Calculated properties

Q: What does r2SCAN give for NaGaS2 [I4/mcm]?
A: The E_f is -1.1 eV/atom.

Q: What does LAK give for NbV2C [Cmcm] (remark: doubtful: it includes the strain energy of another functional's geometry)?
A: The E_f is -0.4 eV/atom.

Task: estimate the PET-OMat-S (machine-learned potential) result for monoclinic AgMo₃ [P2/m] (remark: without LO-TO splitting).
Answer: highest optical phonon frequency at Γ 229 1/cm

Q: What does HSE06 give for Rb2TiCl6 [P-3m1] (on the lattice of Cs2TiCl6)?
A: The computed direct band gap is 3.501 eV.